ordered Hf0.75Zr0.25O2 [#121] (-2% biaxial strain parallel to (001)) was studied in DFT (PBEsol), where its volume equals 10.7 Å^3/atom. Ni3S [C2/m] was studied in r2SCAN meta-GGA, where its minimum first-shell distance around Ni equals 2.167 angstrom and its longest Ni bond length in the first coordination shell equals 2.578 angstrom. Within DFT (PBEsol), Y4TiN5 [I4/m] is found to have a D(E) averaged from about 0.2 eV below to about 0.2 eV above EF of 0.179 states/eV per atom. Within DFT (PBEsol), AuCu3Rh2La4 [#8] (+2% biaxial strain parallel to (001)) is found to have a calculated VBM–CBM gap of 0.00 eV.